* monoclinic GaAg3Ba3 in C2/m: DFT-r2SCAN (ρλ)_max (worst transport axis) 54.9 ×10⁻¹⁶ Ω m²
* monoclinic C8H10FN3O5 in P21: r2SCAN+rVV10 me* along a 2.6 m_0, me* (⊥ ab) 49 m_0
* trigonal ScSrTlBr6 in P-31c: r2SCAN+rVV10 shifted to the HSE06 gap threshold energy for direct absorption of 1 per micrometer 4.05 eV, calculated energy difference ΔE (absorption onset minus band gap) 0.29 eV, threshold energy for direct absorption of 10 per micrometer 4.28 eV, coefficient of direct absorption for 589 nm light 0.00 per μm, ideal PCE at 0.5 μm absorber thickness (direct transitions only) 0.0 %
* orthorhombic FeCa2O4 in Pbam: r2SCAN+U plasma energy ħω_p 0.29 eV, rms band velocity at the Fermi level 1.30 ×10⁵ m/s, ρ0 × λ 916 ×10⁻¹⁶ Ω m², lowest plasma frequency ωp 0.19 eV, largest principal value of ωp 0.40 eV, product of resistivity and electron mean free path along the most favourable axis 461 ×10⁻¹⁶ Ω m²
* cubic Ir7Mg4Si6 in Im-3m: DFT-r2SCAN modulus of rigidity 91.2 GPa, Young's modulus 236 GPa, lateral contraction ratio ν 0.29, theoretical density 10.6 g cm⁻³, bulk modulus of elasticity 189 GPa, elastic anisotropy (universal index) 0.09
* orthorhombic Ga9Ru2La3 in Immm: DFT-r2SCAN shortest Ga–Ga bond length 2.58 Å, nearest-neighbour Ru–Ga distance 2.61 Å, nearest-neighbour La–Ru distance 3.08 Å, nearest-neighbour La–Ga distance 3.15 Å
* monoclinic Ti4Ce3LaO12 in Pm: r2SCAN+U E_f -3.6 eV/atom
* cubic MoCu3S4 in P-43m: DFT-r2SCAN free-carrier plasma energy without interband screening 0.95 eV, lowest plasmon energy ħω_pl 0.42 eV, extent of the optically clear region above the plasmon energy 0.00 eV, percentage of solar radiation absorbed by an opaque slab 73 %, visible light transmittance of a 10 nm film 63 %, interband ε2 averaged over 800–2500 nm 1.9
* tetragonal Ti2Na2As2O in I4/mmm: DFT-r2SCAN calculated smallest valence-to-conduction band separation at the same k-point 0.32 eV
* orthorhombic Zr2S in Pnma: DFT-r2SCAN nearest-neighbour Zr–S distance 2.58 Å
* tetragonal TaZn2LaBa2O8 in P4/mmm: DFT-r2SCAN density-of-states mass of conduction electrons 1.1 m_0, effective conduction band density of states (300 K) 2.8e+19 cm^-3, energy separation to the next conduction band 1.11 eV, hole eff. mass 0.85 m_0, hole DOS mass mdh 1.7 m_0, effective valence band density of states (300 K) 5.5e+19 cm^-3
* monoclinic C10H22Cl4Se2Sn in C2/c: r2SCAN+rVV10 nearest-neighbour C–H distance 1.09 Å, nearest-neighbour C–Se distance 1.96 Å, nearest-neighbour Sn–Cl distance 2.41 Å
* cubic Zn16Cu7Sc6 in Fm-3m: DFT-r2SCAN mean Bader charge on scandium atoms 1.45 e, mean Bader charge on copper atoms -0.54 e, mean Bader charge on zinc atoms -0.30 e
* hexagonal Co2Tb2I in P63/mmc: DFT-r2SCAN (remark: metallic, and in good metals electrons carry most of the heat) Pugh's ratio B/G 1.94, longitudinal speed of sound 3.57 km s⁻¹, transverse acoustic velocity 1.97 km s⁻¹, average elastic wave velocity vm 2.20 km s⁻¹, Debye temperature (ΘD) 229 K, glass limit of κ_lat 0.51 W/m·K
* tetragonal Rh5Y2SiB2 in P4/mbm: DFT-r2SCAN (ρλ)_max (worst transport axis) 124 ×10⁻¹⁶ Ω m²
* hexagonal AlCuHf4N2 in P-6m2: DFT-r2SCAN (ρλ)_max (worst transport axis) 58.5 ×10⁻¹⁶ Ω m²
* Sr2MgZn6 in P-3m1: DFT-r2SCAN imaginary part of the dielectric constant due to interband transitions at 3 eV 5.8, imaginary part of the dielectric constant due to interband transitions at 5 eV 2.9
* olivine NiMgSiO4: r2SCAN+U formation energy relative to the convex hull 0.0 meV atom⁻¹, theoretical density 4.04 g cm⁻³
* triclinic C11H12FIN4O3 in P1: r2SCAN+rVV10 2p-projected electron count per C site in the occupied bands 2.4, centroid of the occupied C 2p PDOS (E_VBM = 0) -6.17 eV, 1s-projected electron count per H site in the occupied bands 0.6, centroid of the occupied H 1s PDOS (E_VBM = 0) -6.77 eV, 2p-projected electron count per O site in the occupied bands 4.6, centroid of the occupied O 2p PDOS (E_VBM = 0) -4.66 eV
* In2Sn in C2/m: DFT-r2SCAN imaginary part of the dielectric constant due to interband transitions at 3 eV 6.3, imaginary part of the dielectric constant due to interband transitions at 5 eV 2.4
* tetragonal Ni15TiSi4 in P4/mmm: DFT-r2SCAN lightness (L*) 85, colour parameter a* 0.00, b* (CIELAB color) 5, colour coordinate C* (CIELAB) 5
* monoclinic Au2BaSb2 in P21/m: r2SCAN+rVV10 mean Bader charge on barium atoms 1.34 e, mean Bader charge on gold atoms -0.72 e, mean Bader charge on antimony atoms 0.05 e
* monoclinic Pt5Pd5Ti2 in C2/m: DFT-r2SCAN plasma energy ħω_p 3.12 eV, rms band velocity at the Fermi level 2.72 ×10⁵ m/s, ρ0 × λ 15.4 ×10⁻¹⁶ Ω m², lowest plasma frequency ωp 2.91 eV, largest principal value of ωp 3.25 eV, product of resistivity and electron mean free path along the most favourable axis 13.8 ×10⁻¹⁶ Ω m²
* monoclinic C8H7ClFNO in Cc: r2SCAN+rVV10 formation energy relative to the convex hull 285 meV atom⁻¹, cohesive energy per atom 4.92 eV/atom, theoretical density 1.59 g cm⁻³